Formula, Space group, Theory, Average Bader volume per Ca atom [Å^3], Average Bader volume per Ag atom [Å^3], Average Bader volume per Al atom [Å^3]
orthorhombic CaAg2Al, "Pnma, no. 62", r²SCAN, 14.6, 27.6, 14.3